HSE06+D3 run on C₄H₅N₃O₂ (P1), external pressure of 6 GPa finished: electron effective mass m* = 2.15 m_e
LAK run on S1 Sb1 Sc1 (P4/nmm) finished: computed energy band gap = 0.00 eV
PET-MAD-S 1.6 (machine-learned potential) run on Ag2 As1 In1 S4 (Aem2) finished: formation energy = -0.32 eV per atom
LDA run on Cs2YScSe4 (P-3m1), on the lattice of Cs2YScS4 finished: electron effective mass m* = 0.46 m_e
PBEsol+D3(BJ) run on NaCl3 (R-3m) finished: volume per atom = 27.2 A^3/atom
PBEsol+DMFT run on AgTlMnTe2 (F222), at 1 GPa finished: largest screened d-shell local moment in the paramagnetic phase = 4.771 μ_B, largest equal-time local magnetic moment of any d shell = 4.796 μ_B
r²SCAN run on Mo1 Ni1 (Pm3̄m) finished: formation energy = 0.34 eV per atom
r2SCAN+D3(BJ) run on NOCl (Pnma) finished: volume per atom = 18.0 A^3/atom
GGA-PBEsol run on Br6 Os1 Tl1 (R3̄m), ε_[112̄0] = +1.5%, uniaxial (remark: doubtful: the result may have an error that comes from the set-up or the analysis) finished: electron effective mass m* = 1.00 m_e
GGA-PBEsol run on TbCuC2 (Amm2) finished: volume per atom = 12.2 A^3/atom
PET-OMAD-S (machine-learned potential) run on Al6 As5 B1 P2 (Imm2) finished: volume per atom = 20.7 A^3/atom
PET-OMAD-S (machine-learned potential) run on Mo1 O8 Ta2 (Cmmm) finished: lowest optical phonon frequency at Γ (imaginary shown as negative) = -353.1 cm^-1
r²SCAN run on Co1 Ge4 (P3₁21) finished: formation energy = 0.09 eV per atom
MEAM (force field) run on Al1 Pt8 (I4/mmm), ε_[001] = -3%, uniaxial finished: E_strain = 6.029 meV per atom, stress along the uniaxial loading direction (positive for tension) = -4.125 GPa
GGA-PBEsol run on Nb1 Sb1 Ti1 (P4/nmm) finished: bulk modulus K = 148 GPa
PBEsol+DMFT run on Fe3Co2 (P-3m1) finished: largest screened d-shell local moment in the paramagnetic phase = 2.348 μ_B, largest equal-time local magnetic moment of any d shell = 2.636 μ_B